At the TASK level, substitutional carbon (C_O) with additional hydrogen near the a-Al₂O₃/a-InGaZnO₄ heterointerface (a-InGaZnO₄ side of interface 2, d = 0.1 Å) (remark: one site in one model; the passivant doesn't stay bonded at the defect; the defect moves or rebonds away from this site; includes a wider rearrangement of the stack; an unsure charge correction; its depth differs with its charge; the same calculation in HSE06 missed its lab check) shows an ε(+7/+3) − E_VBM, a-InGaZnO₄ of 1.43 eV.
According to HISS, carbon substituting for oxygen near the interface of amorphous SiO₂ on amorphous InGaZnO₄ (a-InGaZnO₄ side of interface 1, d = 1.7 Å) (remark: one site in one model; the glass itself may hold the carrier; includes a wider rearrangement of the stack; an unsure charge correction; the same calculation in HSE06 missed its lab check) has an ε(+4/+2) − E_VBM, a-InGaZnO₄ of 3.49 eV.